{"formula": "heavily doped CdTe (F-43m) with 6.25% substitution of Cd by Cu ([Cu] = 9.0×10²⁰ cm⁻³)", "case": "without spin-orbit coupling, r2SCAN+rVV10 cell size and shape kept as before doping, periodically spaced neutral dopants", "xc": "TASK on r2SCAN geometries", "remark": "not checked against measurements", "mean energy of the second-lowest minority-spin Cu d level in the valence band (above the valence band edge) [eV]": -0.330, "bottom of the second-lowest minority-spin Cu d level in the valence band (above the valence band edge) [eV]": -0.530, "top of the second-lowest minority-spin Cu d level in the valence band (above the valence band edge) [eV]": -0.040, "filling of the second-lowest minority-spin Cu d level in the valence band [%]": 88, "share on Cu of the second-lowest minority-spin Cu d level in the valence band [%]": 39}